* free-standing (110) film of 5 cation layers cut from zinc blende (F-43m) GaN, indexing cell: 4.5 × 4.5 × 4.5 Å, adsorbates: none: r2SCAN+rVV10 (remark: not checked against measurements) tensile surface stress along the 3.18 Å in-plane lattice vector (compression negative) -0.95 N/m, surface stress ⊥ 3.18 Å cell edge (+ tensile, − compressive) 0.03 N/m, absolute in-plane shear surface stress parallel to the 3.18 Å cell edge 0.01 N/m